homoepitaxial Ru adatom at the A step of Ru(0001) (square microfacet, Cu in every third edge site) | PBEsol (remark: the same calculation in r2SCAN+rVV10 missed its lab check on barriers; the added element's arrangement is assumed) | Ehrlich–Schwöbel barrier via atomic exchange (saddle-point energy at the step minus that on the terrace) 0.041 eV
reaction 2 [AlH(CH3)2]2(g) + 1/3 [CuI]3(g) → CuAl(s) + 2 Al(CH3)3(g) + Al(CH3)2I(g) + 2 H2(g) | ωB97M(2) with measured sublimation enthalpies and rev-vdW-DF2's formation energy of the solid (remark: the same calculation in ωB97M-V missed its lab check) | heat of reaction at 298 K (ΔH) 0.26 eV
alpha-quartz SiO2 (P3221, #154), O monovacancy neighboring a F substitutional on O (V_O–F_O), spin-polarized, total moment 0 μB at charge state +3 and 1 μB at charge state +2, not the lowest-energy structure but a metastable one at charge state +3 | HSE06 (remark: one charge is never the lowest (negative U); the pair isn't bound at some charges; an unsure charge correction; one vibration describes it poorly; such values missed their lab check) | Huang–Rhys factor for lattice relaxation after the charge-state change +2 → +3, evaluated in charge state +3 72 | effective phonon energy at charge +3, +3/+2 configuration coordinate 30 meV | Huang–Rhys factor for lattice relaxation after the charge-state change +3 → +2, evaluated in charge state +2 70 | effective phonon energy at charge +2, +3/+2 configuration coordinate 43 meV
cubic La2O3 (Ia-3), Pt on La's site, on the 24d site with 6 O neighbours at a mean 2.45 Å | HSE06 | nearest-neighbor Pt-O distance (charge state 0) 1.97 Å | Δr(Pt) from the lattice site, q = 0 0.87 Å | nearest-neighbor Pt-O distance (charge state -1) 2.07 Å | Δr(Pt) from the lattice site, q = -1 1.08 Å | nearest-neighbor Pt-O distance (charge state -3) 1.99 Å | Δr(Pt) from the lattice site, q = -3 1.77 Å
rearranged form of amorphous Al2O3 with F, recoil ejection of F from the surface, kick along the outward normal to the F atom, which has 2 F-Al bonds to the surface and lies 1.58 Å below the highest atom, 1.11 nm² cell at 0 K | r2SCAN+rVV10 on r2SCAN geometries (remark: not checked against measurements; a learned potential made the glass) | energy required to fully detach neutral F without re-optimisation of any atomic positions 7.72 eV
wurtzite AlN (P63mc), O on N's site next to Si on Al's site, charge +1, spin 1/2, about Cs symmetry, nucleus: N with 1 Si at 1.78 Å and 3 Al at 1.91 to 1.95 Å, 1.78 Å from the atom with the most spin | HSE06 (remark: this charge is never the stable one) | nitrogen-14 hyperfine interaction tensor eigenvalue closest to zero 25.0 MHz | intermediate-magnitude principal value of the ¹⁴N hyperfine tensor 25.5 MHz | ¹⁴N hyperfine A-tensor eigenvalue with the largest absolute value 36.3 MHz | core-polarization contribution to the ¹⁴N isotropic hyperfine coupling constant -2.99 MHz
Si(100)-(2×1) with two H atoms per dimer, one at each end, surface Si atom (bonded to H and 3 Si, and to Ni of the adsorbate; 0.2 Å below the adsorbate-free surface's top heavy atom) beside the adsorbed product of the step Si-H* + Ni(iPr-amd)2 → Si-Ni(iPr-amd)* + HiPr-amd (iPr-amd = N,N'-diisopropylacetamidinato), surface coverage 0.85 nm⁻² | r2SCAN+rVV10 (remark: the product may have lower forms) | Si-H bond distance 1.60 Å | d_min(Si–Si) 2.32 Å | longest Si-Si bond distance 2.33 Å | Si–Ni bond length to the adsorbate 2.37 Å
V_N–F complex near the pseudomorphic Al0.25Ga0.75N/GaN(0001) interface, 1.0 Å into the Al0.25Ga0.75N from interface 1, the Ga face, (0001), of GaN against Al0.25Ga0.75N | r2SCAN (remark: one site in one model; not checked against measurements) | Eb(F) at constant q = +2 (vs. free F atom, Eb > 0 means bound) 6.45 eV | Eb(F) at constant q = +1 (vs. free F atom, Eb > 0 means bound) 4.00 eV | Eb(F) at constant q = 0 (vs. free F atom, Eb > 0 means bound) 4.50 eV | F binding energy Eb (free-atom reference, EF at the GaN VBM, positive = bound) 6.35 eV | fluorine binding energy referenced to the isolated atom (Fermi energy at the center of the GaN bandgap, positive if favorable) 5.17 eV | Eb vs. free F atom (EF = Ec of GaN, > 0 if bound) 4.39 eV